{"compound": "α-cristobalite SiO2(101) with 4.9 single silanols per nm²", "system": "surface O atom (bonded to Si, and to B of the adsorbate; 0.3 Å below the adsorbate-free surface's top heavy atom) beside the adsorbed product of the step O-H* + B2H6 → O-B2H5* + H2, coverage 0.61 per nm²", "method": "HSE06 ΔSCF on r2SCAN+rVV10 geometries", "remark": "its lab check passed, but had no case like this; the product may have lower forms", "O 1s core-level binding energy (CLBE, from the surface's pre-adsorption vacuum level, aligned to one measured peak) [eV]": 538.10, "EB(O 1s) − EB(substrate O 1s) [eV]": 0.15}
{"compound": "bare amorphous InGaZnO₄ substrate", "system": "surface O atom (bonded to Ga, and to B of the adsorbate; 0.5 Å above the adsorbate-free surface's top heavy atom) beside reacted BCl3 (split into BCl2 (on O and Zn) and Cl (on Ga)), coverage 0.86 × 10¹⁴ cm⁻²", "method": "PBEsol ΔSCF on r2SCAN+rVV10 geometries", "remark": "its lab check passed, but had no case like this; one small patch, and a learned potential made the glass; other products may be lower", "O 1s core-level binding energy (CLBE, from the surface's pre-adsorption vacuum level, aligned to one measured peak) [eV]": 537.77, "EB(O 1s) − EB(substrate O 1s) [eV]": 1.68}